Calculated properties

| formula | functional | remark | hole barrier [eV] |
|---|---|---|---|
| a-Al2O3 with a Zn3Al overlayer | r²SCAN with HSE06 band edges | a learned potential made the glass; doubtful | 4.64 |
| LaSe(100)/PbS(100) | r²SCAN+rVV10 with HSE06 band edges | this method failed a lab check: a barrier's change between two metals on one substrate | 1.16 |